Rb3PdF5 (P4/mbm): calculated and measured properties

Lattice constant c
- calculated, r²SCAN: 6.42 Å
- lab: 6.497 Å (Rb3PdF5 type)
- lab: 6.457 Å (tetragonal, single crystal)

Lattice constant a
- calculated, r²SCAN: 7.409 Å
- lab: 7.462 Å (tetragonal, single crystal)
- lab: 7.467 Å (Rb3PdF5 type)